PBEsol gives Hg5Se2Te3 in I-4m2 a bulk modulus of 45 GPa.
HSE06 predicts that Li2PbGeTeS2Se in Cm has a maximum zone-centre vibrational frequency of the computational cell of 392.9 cm^-1.
PBEsol predicts that Ag3AuTeSe in No. 146 has an elastic stiffness c33 of 165.6 GPa, an elastic stiffness c44 of 7.14 GPa, a Poisson's ratio (Hill) of 0.405, an aggregate compressional wave velocity VP of 2.914 km s⁻¹, a shear sound speed (polycrystalline) of 1.166 km s⁻¹ and a Debye temperature from elastic wave velocities of 138.6 K.
PBEsol gives Ta2WV in No. 123 a Debye temperature from elastic wave velocities of 271.8 K.
HSE06 gives rutile HfO2 in P42/mnm a calculated electronic band gap of 5.63 eV. In experiments on HfO2 (amorphous), the band gap is 5.7 eV (electron energy loss spectroscopy).
GFN1-xTB (tight binding) gives B4P3N in No. 44 (+2% isotropic strain within the (010) plane) (remark: without LO-TO splitting) an ω_max(Γ) of 969 cm^-1.
PET-OMat-S (machine-learned potential) gives Ta2NbN3 in P-62c a softest optical mode frequency at q = 0 (negative if unstable) of 156.0 cm^-1.
rVV10 predicts that ordered HgI2Br0.5Cl0.5 in No. 1 has a V/N of 37.1 Å3/atom.